DFT results

[DFT (r2SCAN)] cubic platinum disulfide (PtS₂) [Pa3̄, no. 205], (111) surface, film thickness 10.1 Å: EA = 6.15 eV
[DFT (PBEsol)] orthorhombic ordered Zr₀.₅Ti₀.₅Ge [Amm2, no. 38], (010) surface, film thickness 7.7 Å: work function φ = 3.80 eV